Calculated properties

At the rev-vdW-DF2 level, the elementary step *WF → *W + *F on W(110) shows a W-F distance in the transition state (breaking bond) of 3.23 Å, a magnitude of the transition state's imaginary frequency (rigid slab) of 19 cm-1, a net Bader charge on the adsorbate in the transition state of -0.79 e and a zero-point correction to the forward barrier of -0.02 eV.

According to rev-vdW-DF2, the reaction WF* + H* → W* + HF* on Si-terminated tetragonal WSi2(112) (remark: a much lower path may exist) has a W-F distance in the transition state (breaking bond) of 3.25 Å, a F-H distance in the transition state (forming bond) of 1.22 Å, a magnitude of the transition state's imaginary frequency (rigid slab) of 1105 cm-1, a net Bader charge on the adsorbate in the transition state of -0.51 e and a zero-point correction to the forward barrier of -0.11 eV.